r2SCAN predicts that Li$_2$AgAl$_2$ in No. 166 has a smallest principal value of the phonon-limited resistivity tensor at 300 K of 5.27 μΩ·cm.
r2SCAN gives RbLiPb$_2$Te$_3$ in No. 160 a formation energy from the elements of -0.8 eV per atom.
r2SCAN predicts that LiV$_2$ReO$_9$ in No. 3 has a high-frequency dielectric constant of 3.57, a frequency of the lowest-lying optical mode of 71 cm⁻¹, a maximum phonon frequency ω$_{max}$ at Γ (with NAC) of 1060 cm⁻¹, a maximum refractive index n over all polarization directions of 2.06 and a largest principal component of the Born dynamical charge on vanadium of 6.94 e.
r2SCAN predicts that LaGa$_2$Al$_2$ in No. 139 has a crystal density of 5.44 g cm⁻³, a cohesive energy per atom of 3.91 eV per atom and a N(E$_F$) of 0.45 per eV per atom.
r2SCAN gives LiPd$_2$Cd in No. 123 a volume of 15 Å^3/atom.
derived from G0W0 from r2SCAN gives GeWO$_4$ in No. 9 (start: r²SCAN) a distance of the one-shot GW band gap from 1.7 eV of 0.61 eV.
r2SCAN gives RbCu2Si in R-3m a ρ(300 K) for 8 nm × 8 nm wire from r2SCAN of 21.7 μΩ·cm.
r2SCAN predicts that CuAl$_2$ in No. 62 (wavelength: 633, thickness: 10) has a plasma energy (minimum over polarisation directions) of 6.27 eV, a reflectance R at λ = 633 nm of 75 %, a −Re(ε)/Im(ε) at a wavelength of 633 nm of 0.57, a CIE L* of 89, a redness (a*) of 0.00 and a CIE b* of 1.